Simulation summary

* MnPtSb in F-43m: PBEsol density of states within about 0.4 eV of the Fermi level 0.292 states/eV per atom, largest spin moment on one atom 3.795 μB [measured: ordered moment 4.02 μB (half-Heusler, for Mn, spin moment only, XMCD sum rules)]
* orthorhombic CaAg in Cmcm, neutral vacancy on the calcium sublattice (V_Ca), 24-atom cell, Ca-rich: PBEsol formation energy 2.52 eV
* rhombohedral Ga4Al3As7 in R3m: r2SCAN lattice constant a 4.011 Å, lattice constant c 68.75 Å
* rhombohedral Hf2ZrSe6 in R-3, neutral vacancy on the hafnium sublattice (V_Hf), 36-atom cell: PBE+D3(BJ) (remark: doubtful: the moment doesn't fit the electron count, so bands are partly filled on this k-mesh) calculated widest gap near the Fermi level 0.343 eV, calculated gap between filled and empty levels 0.000 eV
* HfWCN in P3m1, neutral N vacancy, 36-atom cell: r2SCAN mean outward shift of the defect site's first shell of neighbours 0.025 Å, largest shift of a host atom 0.031 Å
* hexagonal SbVSe4 in P-6m2, substitutional tin on the vanadium site (Sn_V), under +2% of biaxial strain in the (0001) plane (on the ordered crystal's own axes), 1 in 4: rev-vdW-DF2 substitution energy 2.16 eV
* orthorhombic W2MoSi6 in Fmmm, neutral antisite silicon on the tungsten sublattice (Si_W), 27-atom cell: LAK density of states within about 0.4 eV of the Fermi level 0.193 states/eV per atom
* (001) C49 zirconium disilicide surface, 5.5 Å film: SevenNet-0 (machine-learned potential) surface energy 1.75 J/m²